First-principles data

formula & symmetry & method & calculated bandgap energy [eV] \\
\hline
Ga$_2$InB$_3$N$_6$ & P-62m, no. 189 & HSE06+D3 & 1.97 \\